First-principles data

With rev-vdW-DF2, we obtain for F substituting for Se in an isolated 2H-WSe2 monolayer biaxially stretched by 2% (remark: such values missed their lab check) a (+/0) donor level above the valence band of 0.66 eV, a (+/0) donor level below the conduction band of 0.71 eV, a (+1/0) charge transition level relative to the vacuum level of -4.75 eV, a (0/-) acceptor level above the valence band of 1.54 eV, a (0/-) acceptor level below the conduction band of -0.17 eV and a (0/-1) charge transition level relative to the vacuum level of -3.87 eV.
With r2SCAN on HSE06 geometries, we obtain for a Tc dopant on a Ge site in argutite (GeO2) (charge +2, spin 1/2, about D2h symmetry, nucleus: O with 3 Ge at 1.89 to 1.90 Å, 3.44 Å from the atom with the most spin, mean of 4 alike) (remark: in a test radical the isotropic part was over 25% off the all-electron value) an isotropic ¹⁷O hyperfine constant A_iso of -6.46 MHz and an anisotropic part b of the ¹⁷O hyperfine interaction (A∥ = a_iso + 2b) of -1.99 MHz.
Calculations on an O vacancy in the interface region of SiO2 on relaxed Si0.5Ge0.5(001) (0.1 Å into the Si0.5Ge0.5 from interface 1, total charge 0, reaction: Si-Si + H2 → Si-H + H-Si) with RPBE + transition-state theory with a kT/h prefactor (remark: one path at one site in one model; not checked against measurements) yield a log10 k_−1 (k_−1 in s⁻¹, reverse step, ZPE-corrected) at 125 °C of -5.9 and a log10 k_−1 (k_−1 in s⁻¹, reverse step, ZPE-corrected) at 400 °C of 2.0.
Calculations on monoclinic (P21/c) Hf0.5Zr0.5O2 with Sr on 6.25% of the cation sites and compensating vacancies on 3.12% of the O sites (clamped to the polar phase's (001) plane at +2% biaxial strain, in its own lowest orientation, one quasi-random Hf15Zr15Sr2O62 cell) with HSE06 on r2SCAN+rVV10 geometries (remark: not checked against measurements) yield a relative energy with respect to the ferroelectric Pca2_1 film of -62.4 meV per formula unit.
With ωB97M-V/SMD//B3LYP-D4, we obtain for H3PO4-facilitated water attack on cluster-modeled SiGe (SiH2(OH)-GeH3) with Si-Ge bond rupture in an aqueous medium (3 further explicit waters, etchant at 1 mol/L, direct path with no adduct) (remark: this method missed its lab check; ωB97M-V's barriers for Ge and SiGe are far above those from measured etch rates) an in vacuo electronic energy contribution to the free energy of activation at 25 °C of 93.9 kJ/mol, a continuum solvation contribution to ΔG‡ at 25 °C of -50.2 kJ/mol, a ZPE correction to the activation free energy at 25 °C of 4.3 kJ/mol, a thermal enthalpy term in the activation free energy at 25 °C of -1.2 kJ/mol and an entropic barrier −TΔS‡ at 25 °C of 51.4 kJ/mol.
Calculations on C on O's site in bixbyite In2O3 in Ia-3 (net spin 1 μB at charge +5 and 0 μB at charge +4, in a metastable form at charge +4) with r²SCAN (remark: it has rearranged away from the named sites; one charge is never the lowest (negative U); the same atoms are lower as another defect; an unsure charge correction; from an extrapolated curve; such values missed their lab check) yield an E(q = +4, Req of q = +5) − E(q = +4, Req of q = +4) of 0.45 eV and a HR factor, q = +4, starting at the q = +5 geometry of 22.
Calculations on the first transition state in the aqueous cleavage of the Si-O bond of Si-OH at a corner of the cage Si4O6, whose other corners bear H (a cluster model of SiO2) by H3PO4 (3 further explicit waters, etchant at 1 mol/L, associative path; at this point: Si-O forms) with ωB97M-V/SMD//B3LYP-D4 yield a WBI of the forming Si–O bond of 0.21.
Calculations on the etch step (*Ge)(*Si)(*SiH)Ge(OH) + H2O(g) → (*Si)(*SiH)Ge(OH)2 + *GeH (H2O breaking the Ge-Ge back bond) on Si0.5Ge0.5(100)-2×1 with one H saturating the dangling bond of each dimer atom (at the Ge that starts bonded to O at 1.81, Si at 2.40, Si at 2.47 and Ge at 2.45 Å, whose 2.45 Å bond breaks, 1.22 nm² cell) with HSE06-D3(BJ)//r2SCAN+rVV10 with a ωB97M-V cluster correction (remark: not checked against measurements; one random arrangement of the alloy) yield an adsorption energy E_ads before reaction (negative = exothermic) of -0.48 eV and a reaction energy from separated reactants to product of 0.55 eV.